- Ni5AuIn2 (I4/mmm): PET-OMat-S (machine-learned potential) V/N 14.0 A^3/atom
- Sr2BeP2 (Cmc21), (100) surface, 7.9 Å film: r²SCAN calculated Eg^dir 1.179 eV
- Sr2Pt2In (C2/c), (100) surface, 14.9 Å film: r²SCAN mean density of states in a window of roughly ±0.2 eV centred on EF 0.471 states/eV per atom
- BeSnSb₂, (110)-oriented slab, ~11 Å thick, indexed on the ordered crystal's axes, outermost Sb replaced by P: PBEsol mean nearest-neighbour distance 2.387 Å, distance between the outermost atomic planes 8.296 Å, nearest-neighbor distance between a substituted site and the rest of the film 2.137 Å
- AuCu₅Sn₄ (P1, #1), neutral Cu vacancy defect (next to 4 Cu and 6 Sn), supercell size: 30 atoms, reference: pure elements: r2SCAN+D3(BJ)-ATM defect formation enthalpy ΔHf 0.21 eV
- TaNbNi₂Si₂ (Pmn2₁, #31): PBEsol longitudinal wave velocity of the polycrystalline aggregate 6.277 km/s, S-wave velocity of the polycrystalline material 3.342 km/s, θD from the mean sound velocity 470.5 K
- CePd2Al7In (Cm): rVV10 (remark: doubtful: it includes the strain energy of another functional's geometry) formation energy per atom -0.44 eV/atom
- MgNb₂S₄ (Pnnm, #58): r²SCAN calculated bandgap 0.62 eV